First-principles data

1. Fe6Ga2C (space group P4/mmm): r2SCAN maximum local magnetic moment 2.75 Bohr magnetons, magnetization 0.61 T, absolute DOS spin polarization at E$_F$ 9 %, lowest energy among non-FM spin configurations, referenced to FM -27 meV per magnetic atom
2. dolomite-type SrSn(BO$_3$)$_2$: r2SCANh magnetic moment 0.00 μ_B/atom